Q: What does r2SCAN give for the Au4InSi(100) surface [P-1, triclinic] (4.5 Å thick film) (remark: doubtful: it includes the strain energy of another functional's geometry)?
A: The E_surf is 0.65 J m-2.

Q: What does r2SCAN give for the InAlN2(010) surface [Pna2_1, orthorhombic] (10.0 Å thick film)?
A: The E_surf is 1.99 J m-2.

Task: estimate the PBEsol result for the AgInS2(100) surface [Pmn2_1, orthorhombic] (8.2 Å thick film).
Answer: E_surf 0.30 J m-2

Q: What does r2SCAN give for the Hf4C3N(110) surface [P4/mmm, tetragonal] (9.2 Å thick film)?
A: The E_surf is 1.79 J m-2.

Task: estimate the r2SCAN result for the Ti2Ge(001) surface [I4/mmm, tetragonal] (14.3 Å thick film).
Answer: E_surf 1.63 J m-2

Q: What does LDA give for the Cs2PbCl6(10-10) surface [P-3m1, trigonal] (12.6 Å thick film) (remark: doubtful: it includes the strain energy of another functional's geometry)?
A: The E_surf is 0.17 J m-2.

Task: estimate the SG4 result for the LaNi2Al5(010) surface [Immm, orthorhombic] (14.0 Å thick film) (remark: doubtful: it includes the strain energy of another functional's geometry).
Answer: E_surf 1.79 J m-2

Q: What does PBEsol give for the Pb2SeTe(100) surface [I4_1/amd, tetragonal] (9.4 Å thick film)?
A: The E_surf is 0.23 J m-2.

Q: What does PBEsol give for the Cd3ZnS2Te2(11-20) surface [P3m1, trigonal] (10.7 Å thick film)?
A: The E_surf is 0.24 J m-2.

Task: estimate the SOGGA result for the (110) surface of Sc3Ru2Al [P4/mmm] (4.6 Å film) (remark: doubtful: it includes the strain energy of another functional's geometry).
Answer: E_surf 1.87 J m-2

Q: What does r2SCAN give for the MgMnPd6(100) surface [I4mm, tetragonal] (3.9 Å thick film) (remark: doubtful: it includes the strain energy of another functional's geometry)?
A: The E_surf is 1.64 J m-2.

Task: estimate the r2SCAN result for the CaAuP(11-20) surface [P6_3/mmc, hexagonal] (6.3 Å thick film).
Answer: E_surf 0.98 J m-2

Q: What does HSE03 give for the Si2C(110) surface [I4_1/amd, tetragonal] (6.9 Å thick film) (remark: doubtful: it includes the strain energy of another functional's geometry)?
A: The E_surf is 2.16 J m-2.

Task: estimate the PBEsol result for the Cd3Se2Te(010) surface [Cc, monoclinic] (3.8 Å thick film).
Answer: E_surf 0.25 J m-2

Q: What does LDA give for the (100) surface of Sr2SnSb2 [P4/mbm] (8.2 Å film) (remark: doubtful: it includes the strain energy of another functional's geometry)?
A: The E_surf is 0.61 J m-2.

Task: estimate the r2SCAN result for the (010) surface of Pb2SnSSe2 [Imm2] (12.0 Å film).
Answer: E_surf 0.14 J m-2

Q: What does MACE-MPA-0 (machine-learned potential) give for the Cd3SSeTe(100) surface [Imm2, orthorhombic] (6.5 Å thick film)?
A: The E_surf is 0.26 J m-2.

Task: estimate the r2SCAN result for the (100) surface of HoPd2Si2 [I4/mmm] (4.1 Å film) (remark: doubtful: the cell isn't fully relaxed).
Answer: E_surf 1.56 J m-2

Task: estimate the r2SCAN result for the TaNbC2(101) surface [I4_1/amd, tetragonal] (11.9 Å thick film).
Answer: E_surf 2.35 J m-2

Task: estimate the vdW-DF2 result for the Ti2VSi2Ge(100) surface [Cmmm, orthorhombic] (10.6 Å thick film) (remark: doubtful: it includes the strain energy of another functional's geometry).
Answer: E_surf 0.90 J m-2

Q: What does HSE06 give for the BaCu4P2(110) surface [C2/m, monoclinic] (3.8 Å thick film) (remark: doubtful: it includes the strain energy of another functional's geometry)?
A: The E_surf is 0.79 J m-2.

Task: estimate the HSE06 result for the (11-20) surface of YScCS [P63mc] (8.9 Å film).
Answer: E_surf 1.60 J m-2

Task: estimate the r2SCAN result for the Ag3Cu4(100) surface [I4/mmm, tetragonal] (5.7 Å thick film).
Answer: E_surf 1.38 J m-2

Task: estimate the MEAM (force field) result for the Pt2Ni3(101) surface [I4/mmm, tetragonal] (5.3 Å thick film).
Answer: E_surf 1.64 J m-2